| Compound | Symmetry | System | observed | Functional | Remark | Calculated band gap [eV] |
|---|---|---|---|---|---|---|
| trigonal Ta₄Hf₅ | P3̄m1, #164 | - | - | HSE12s | - | 0.00 |
| tetragonal Ta₂FeIr₂CoAl₂ | P4̄m2, #115 | - | - | HSE06 | doubtful | 0.28 |
| cubic Ba₆SnO₈ | Fm3̄m, #225 | -1.5% biaxial strain in the (001) plane | - | SCAN0 | - | 3.64 |
| monoclinic ZrPt₃Ge₂Si₂ | Pm, #6 | - | - | HSE06 | - | 0.00 |
| trigonal BaRhO₆I | P312, #149 | at 10 GPa | - | DD-r²SCANH | - | 4.67 |
| trigonal barium titanium trisulfide | P3m1, #156 | - | BaTiS3 (hexagonal, P63cm): band gap 0.3 eV (approximate value) | GW (G₀W₀@PBE) | - | 1.50 |
| fergusonite lutetium orthoniobate | C2/c, #15 | +4.5% biaxial strain in the (001) plane | - | r2SCAN | - | 4.23 |
| orthorhombic Hf₃WCo₂Ge₃ | Amm2, #38 | on the lattice of Ti3WCo2Ge3 | - | HISS | - | 0.00 |
| rhombohedral KAgCl₃ | R3̄c, #167 | -0.8% biaxial strain in the (0001) plane | - | HSE06 | - | 0.00 |
| rhombohedral RbBrF₂ | R3̄m, #166 | on the lattice of CsBrF2 | - | RS-DDH | - | 7.65 |
| V11Cu | Immm | - | - | N12 | - | 0.00 |
| MgBe2Zn2S5 | R3m | -3% biaxial strain in the (10-10) plane, other dimensions held | - | r2SCAN | - | 3.12 |
| tetragonal VIrCoGe | P4mm, #99 | - | - | HSE06 | - | 0.00 |
| tetragonal carbon disulphide | P4₂/mnm, #136 | - | - | DD-RSH-CAM | - | 5.13 |
| rhombohedral TlRhSe₂ | R3̄m, #166 | on the lattice of KRhSe2 | - | HSE06 | - | 0.00 |
| orthorhombic SrSnS₃ | Cmcm, #63 | - | - | HSE12+SOC | - | 1.48 |